According to HSE06+D3, orthorhombic PF3 (phosphorus trifluoride) in Ama2 has a computed lowest direct bandgap of 7.513 eV.
At the DFT (PBEsol) level, cubic GeMn3 in Pm-3m (uniaxial strain ∥ [001]: -3%) shows a magnetic moment per atom of 1.26 μ_B/atom. In experiments on unstrained GeMn3 (D0_22, I4/mmm), the saturation moment per atom is 0.23 μB (298 K, composition Mn3.4Ge).
At the MACE-MPA-0 (machine-learned potential) level, monoclinic Hg3MgSSeTe2 in Cm shows a bulk modulus B of 36 GPa.
According to DFT (PBEsol), tetragonal SbSrZr in I4/mmm (biaxially strained by +3.6% in the (001) plane) has an average DOS within approximately ±0.2 eV of the Fermi level of 1.087 states/eV per atom, a total energy per atom referenced to zero strain of 21.18 meV/atom and a mean in-plane stress (negative in compression) of 3.092 GPa.